First-principles data

## thermal ALD of Mo on Mo(110) from Mo(CO)6, then chd, doses: 10 Pa for 2 s then 100 Pa for 10 s, with 5 s purges, chd: 1,3-cyclohexadiene
a mean-field microkinetic model on optB88-vdW//rev-vdW-DF2 (worse than guessing on published processes) results
remark: this model missed its lab check; the model has no sink for the precursor's carbon, so any that stays limits growth; saturation is unsure, as dense layers rebuild the surface; unlimited, CVD-like growth from an endless supply of gas, with solid C favoured; the precursor alone deposits more if its residues can form a compound
net GPC (Mo, 300 °C): 9000 atoms/nm²

## thermal ALD of Mo3Si on Si-terminated Mo3Si(110) using MoF5 and then SiH2Cl2, doses: 10 Pa for 2 s then 100 Pa for 10 s, with 5 s purges
a mean-field microkinetic model on RPBE//rev-vdW-DF2 (worse than guessing on published processes) results
remark: this model missed its lab check; growth from the precursor alone may be false; some by-products' volatility is assumed; saturation is unsure, as dense layers rebuild the surface; no growth of Mo3Si; that may be false, as this functional puts deposition too far uphill; the amount may depend on the film's assumed reach
net GPC (Mo, 100 °C): 0.00 atoms/nm²
net GPC (Si, 100 °C): 0.00 atoms/nm²

## thermal AB-cycle ALD of MoSi2 (A = Mo(C6H6)2, B = SiH2I2) on Si-terminated tetragonal MoSi2(112), doses: 10 Pa for 2 s then 100 Pa for 10 s, with 5 s purges
a mean-field microkinetic model on optB88-vdW//rev-vdW-DF2 (worse than guessing on published processes) results
remark: this model missed its lab check; the model has no sink for the precursor's carbon, so any that stays limits growth; some by-products' volatility is assumed; saturation is unsure, as dense layers rebuild the surface; self-limited growth, with solid SiC favoured
net GPC (Mo, 300 °C): 0.21 atoms/nm²
net GPC (Si, 300 °C): 0.41 atoms/nm²